Within MEAM (force field), silicon carbide (SiC) [No. 115] (+1% biaxial (001) strain at constant perpendicular cell length) is found to have an energy relative to the unstrained cell of 3.249 meV/atom and a mean in-plane stress, positive in tension of 4.924 GPa.

Within MACE-MPA-0 (machine-learned potential), L12 TiPd3 (-2.4% strain applied along the [111] axis) is found to have an energy relative to the unstrained cell of 8.109 meV/atom and a uniaxial stress, positive in tension of -7.214 GPa.

Within r²SCAN, Rb2AgTlF6 [No. 12] (+1% strain applied along the [100] axis) is found to have an energy relative to the unstrained cell of 0.107 meV/atom and a uniaxial stress, positive in tension of 0.275 GPa.

ordered Cs2KSb0.5P0.5 [No. 187] (+1% strain applied along the [0001] axis) was studied in GGA-PBEsol, where its energy relative to the unstrained cell equals 0.254 meV/atom and its uniaxial stress, positive in tension equals 0.193 GPa.

Ga2Al2NP3 [Cm] (-1% biaxial strain in the (100) plane) was studied in GGA-PBEsol, where its energy relative to the unstrained cell equals 2.539 meV/atom and its mean in-plane stress, positive in tension equals -2.373 GPa.

BaSiP2O8 [No. 12] (-2.4% biaxial (001) strain at constant perpendicular cell length) was studied in GGA-PBEsol, where its energy relative to the unstrained cell equals 14.62 meV/atom and its mean in-plane stress, positive in tension equals -7.686 GPa.

Within r2SCAN+D3(BJ), SnGeSSe3 [P21/m] (+3% biaxial strain in the (100) plane) is found to have an energy relative to the unstrained cell of 18.58 meV/atom and a mean in-plane stress, positive in tension of 4.009 GPa.

calcium thioaluminate (CaAl2S4) [No. 97] (+0.8% strain applied along the [100] axis) was studied in GGA-PBEsol, where its energy relative to the unstrained cell equals 0.158 meV/atom and its uniaxial stress, positive in tension equals 0.333 GPa.